With RPBE//r2SCAN+rVV10, we obtain for the reaction 1/2 F2(g) → F(surface) on initially bare Mo(100), after adsorbing 20.2 F per nm² (0.79 nm² cell) (remark: r2SCAN+rVV10 missed its lab check; a rebuilt layer, which a real surface needn't reach; r2SCAN+rVV10's magnetism here may be an artefact) an avg. reaction energy, zero to current coverage of -3.34 eV and a mean energy of reaction for raising the coverage from 15.2 per nm² to this value of -2.71 eV.
Calculations on Ca incorporated on the In sublattice in bixbyite In$_2$O$_3$ [Ia$\bar{3}$] (charge +1, spin 1, on the In site with 6 O at a mean 2.18 Å, about Ci symmetry, nucleus: In with 6 O at 2.11 to 2.24 Å, 2.23 Å from the atom with the most spin, mean of 2 alike) with r2SCAN on HSE06 geometries (remark: a lower, rearranged state exists) yield a NQCC of ¹¹⁵In of 159 MHz and a spin density integrated over the atom's Voronoi cell of -0.006 electrons.